crystal & symmetry & case & method & substitutional energy [eV] \\
\hline
GaSiTe₄ & I4̄, No. 82 & Ge_Ga center, 1 in 8 & DFT-r2SCAN & 0.44 \\